DFT results

[LAK on r²SCAN geometries] amorphous InGaZnO4, O atom (bonded to 1 Ga and 2 Zn; to 1 In, 1 Ga and 2 Zn without the defect; 2.76 Å from the defect) at interstitial H (charge -1; as a hydroxyl; nearest metals Zn at 2.3 Å, Ga at 2.5 Å, Zn at 2.8 Å, Ga at 2.9 Å and Ga at 3.2 Å) (remark: such values missed their lab check; a learned potential made the glass; it may ionize in a larger cell; metals trap two of the electrons, and in HSE06 such forms are almost never as stable as charge +1; includes a lasting rearrangement of the glass; the sign means little, as η is near 1): quadrupole coupling C_Q of ¹⁷O = 5.25 MHz
[ωB97X-D3(BJ)] gas-phase ligand exchange Si(CH3)3(N(CH3)2) + Zn(C2H5)2 → Si(CH2CH3)(CH3)3 + Zn(N(CH3)2)(C2H5): Si-C distance (new bond in the first product) = 1.88 Å, Si-C Mayer bond order (new bond in the first product) = 1.07, Hirshfeld charge on the Si in the first product = 0.38 e, Zn-N distance (new bond in the second product) = 1.82 Å, Zn-N Mayer bond order (new bond in the second product) = 0.98, Hirshfeld charge on the Zn in the second product = 0.50 e
[RPBE on rescaled r²SCAN geometries] Ni3Al (Pm-3m), Cl trapped at a vacancy of Ni (remark: not checked against measurements; run without spin, though r2SCAN would give the crystal moments; the small cell strains the interstitial, raising its energy): log10 of the vacancies per host atom needed to trap half of the Cl (100 °C) = -44.8, log10 of the vacancies per host atom needed to trap half of the Cl (400 °C) = -25.0, log10 of the vacancies per host atom needed to trap half of the Cl (800 °C) = -15.8
[rev-vdW-DF2] MoAl3 (C2/m, monoclinic) (remark: not checked against measurements): harmonic free energy of formation at 200 °C = -0.277 eV/atom, harmonic free energy of formation at 300 °C = -0.271 eV/atom, harmonic free energy of formation at 400 °C = -0.265 eV/atom
[harmonic transition-state theory on rev-vdW-DF2] the reaction CH3I* → CH3* + I* on Si-terminated PtSi(011) (axes b < a < c) (remark: this method missed its lab check on barriers): log10 of the forward rate constant in s⁻¹ (200 °C) = 7.9, log10 of the forward rate constant in s⁻¹ (300 °C) = 8.6, log10 of the forward rate constant in s⁻¹ (400 °C) = 9.1, log10 of the backward rate constant in s⁻¹ (300 °C, per site at unit coverages) = -10.6, log10 of the reaction probability per collision from the gas (300 °C) = -1.9
[optB88-vdW//rev-vdW-DF2] NH2 adsorbed on Si-terminated ZrSi2(021) (axes c < a < b) (remark: the same calculation in rev-vdW-DF2 missed its lab check): formation energy (against NH3(g) and H2(g)) = -1.49 eV
[HSE06 on r²SCAN geometries] amorphous phase of In-Ga-Zn-O with 1:3:6 cation stoichiometry, O atom (bonded to 1 Ga and 2 Zn at 1.81 to 1.97 Å), sample 3, generated by quenching, no defect introduced (remark: such values missed their lab check; a learned potential made the glass): quadrupole coupling C_Q of ¹⁷O = 5.51 MHz
[a mean-field microkinetic model on optB88-vdW//rev-vdW-DF2 (worse than guessing on published processes)] thermal ALD of NbSi2 on Si-terminated NbSi2(10-12) using NbI5 and then SiH4, doses: 10 Pa for 2 s then 100 Pa for 10 s, with 5 s purges (remark: this model missed its lab check; saturation is unsure, as dense layers rebuild the surface; a dose's limit may be the assumed depth at some temperatures): lowest temperature of the ALD window (scanned from 50 to 400 °C) = 100 °C
[r²SCAN on HSE06 geometries] AlN, Al_i center, charge 0, spin 1/2, about Cs symmetry, nucleus: Al with 4 N at 1.87 to 1.91 Å, 2.83 Å from the atom with the most spin (remark: the isotropic part lacks core polarization): isotropic ²⁷Al hyperfine coupling a = 19.7 MHz, axial ²⁷Al hyperfine coupling b (A∥ = a + 2b) = 1.17 MHz
[RPBE + a Boltzmann size-effect model] Ag, orientation-averaged, single crystal, diffuse surface scattering (p = 0) (remark: not checked against measurements): square-wire resistivity at 295 K (5 nm wide) = 19.6 μΩ cm, square-wire resistivity at 295 K (10 nm wide) = 10.9 μΩ cm, square-wire resistivity at 295 K (20 nm wide) = 6.52 μΩ cm, square-wire resistivity at 295 K (50 nm wide) = 3.84 μΩ cm
[RPBE at r²SCAN's lattice] hafnon (HfSiO4), Si_Hf–H_i center, charge +1, C1 symmetry, local vibrational mode: the highest of 3, mainly a stretch of O-H (remark: rough, as the stretch pulls hard on its neighbours): harmonic wavenumber = 2900 cm-1
[rev-vdW-DF2//r²SCAN+rVV10] α-quartz SiO2(0001) with an initial geminal silanol density of 9.7 OH nm⁻², following HCl adsorption at 1.4 nm⁻², removal of one surface atom as H2O(g), 1.44 nm² surface cell (remark: not checked against measurements; an upper bound): removal energy (at the easiest site found, with any ligands taken from the surface) = 0.83 eV
[LDA] Y,F-codoped polar orthorhombic HfO2 (Pca2₁) with Y on 3.12% of cation sites and F on 1.56% of anion sites, σ = 0, Hf31YO63F SQS (one configuration), lowest path found for P reversal of 32 f.u., no constraint on the path (remark: not checked against measurements): switching barrier = 57.2 meV per formula unit
[scalar-relativistic PBE0] an isolated pair of neutral W and Ir atoms, lowest electronic state found, relative to the separate atoms (remark: not checked against measurements; lacks spin-orbit coupling, which matters here): interaction energy (1.1 Å apart) = 171.3 eV, interaction energy (1.2 Å apart) = 102.7 eV, interaction energy (1.3 Å apart) = 60.34 eV, interaction energy (1.4 Å apart) = 34.15 eV, interaction energy (1.5 Å apart) = 18.03 eV, interaction energy (1.6 Å apart) = 8.173 eV
[r²SCAN+rVV10//rev-vdW-DF2] surface-adsorbed cyclo-CH(SiCl3)CHCHCHCH on Si-terminated, (10-11)-oriented hexagonal MoSi2 (remark: the same calculation in rev-vdW-DF2 missed its lab check on binding energies): harmonic free energy of adsorption at 10 Pa (200 °C) = -0.08 eV, harmonic free energy of adsorption at 10 Pa (300 °C) = 0.21 eV, harmonic free energy of adsorption at 10 Pa (400 °C) = 0.51 eV
[RPBE] Pt2Si (I4/mmm, tetragonal), off-center N_Si (remark: not checked against measurements): formation energy relative to that of N's most stable site (extreme Pt-rich limit, where a native defect costs no energy) = 0.37 eV, formation energy relative to that of N's most stable site (extreme Si-rich limit, where a native defect costs no energy) = 4.53 eV, formation energy relative to that of N's most stable site (chemical potentials midway between their two extremes) = 2.45 eV